Computed values

| compound | symmetry | system | method | remark | result |
|---|---|---|---|---|---|
| Ca2Au2AsP | No. 156 | under +3.6% shear between [0001] and [11-20] | hybrid DFT (HSE06) | doubtful | theoretical band-gap energy 0.0 eV |
| AcLaTl2S4 | No. 10 | - | DFT (r2SCAN) | - | cell volume per atom 30 Å³/atom |
| NbZr2TiN4 | No. 25 | - | DFT-PBEsol | - | ΔHf -1.7 eV per atom |
| Zr3Te2S2Se2 | No. 8 | - | r2SCAN+rVV10 | - | avg. distance from S to its 3 NNs 2.568 Å; avg. distance from Te to its 3 NNs 2.899 Å |
| Al5NP4 | No. 160 | - | DFT-PBEsol | doubtful | total (electronic + ionic) dielectric constant 14 |
| LuTiN2 | No. 166 | - | DFT (r2SCAN) | - | ΔHf -1.9 eV per atom |
| RhAsSe | No. 198 | (111) plane strained biaxially by +1.5% | PET-OMAD-S (machine-learned potential) | - | cell volume per atom 18 Å³/atom |
| KRb2P | No. 225 | - | DFT-PBEsol | doubtful | average high-frequency dielectric constant 6.790; polarization-averaged long-wavelength refractive index 2.606 |